According to DFT (PBEsol), a (11-20) film of SrBiO<sub>3</sub> (slab thickness of about 12 Å, indexed in the ordered cell, O atoms nearest the surface replaced with S) has a computed minimum direct band gap of 1.154 eV.
According to DFT (PBEsol), the (001) face of Pt<sub>5</sub>PdCu<sub>6</sub> (space group P2/m) (film thickness 13.0 Å) has an electron work function of 5.39 eV.
At the r2SCAN meta-GGA level, the (110) face of anatase hafnium(IV) oxide (space group I4<sub>1</sub>/amd) (film thickness 8.4 Å) shows a γ<sub>surf</sub> of 1.89 J/m².
At the DFT (PBEsol) level, the (100) face of KAuSe (space group Cmcm) (film thickness 9.7 Å) shows an electron affinity of 2.61 eV.
At the HSE06 hybrid DFT level, SnPtO<sub>4</sub> (space group I4<sub>1</sub>md) shows a computed band gap of 2.67 eV.
At the HISS+SOC level, silver tetrachloroaurate (space group C2/c) shows a computed minimum direct band gap of 2.824 eV.
At the SOGGA level, cobalt on the manganese site in L12 MnPt<sub>3</sub> (space group Pm-3m) (1 out of 8) (remark: doubtful) shows a DOS near E<sub>F</sub> (about ±0.4 eV) of 0.892 states/eV per atom.
At the SG4 level, RhPt<sub>2</sub>B (space group Pmmn) (remark: doubtful: it includes the strain energy of another functional's geometry) shows a formation energy from the elements of -0.19 eV atom⁻¹.
At the DFT (PBEsol) level, Cs2 I6 U1 (space group P-3m1) shows a maximum local spin moment of 2.123 Bohr magnetons.
According to DD-PBE0, bismuth on the vanadium site in MgVO<sub>3</sub> (space group Cmcm) (1 out of 8) has a computed energy of the lowest unoccupied state relative to the highest occupied state of 3.738 eV, a net spin magnetization integrated over the cell of 6 Bohr magnetons and a maximum local spin moment of 0.807 Bohr magnetons.
At the DFT (PBEsol) level, the (11-20) face of TaFeB<sub>4</sub> (space group P6/mmm) (film thickness 6.2 Å) shows a magnetization M of 0.16 Bohr magnetons per atom.
At the HSE06 hybrid DFT level, a neutral In vacancy (site 2 of 3) in Pd6CuIn5 (space group C2/m) (24-atom cell, from the pure elements) (remark: doubtful: it includes the strain energy of another functional's geometry) shows a formation energy E<sub>f</sub> of 1.88 eV.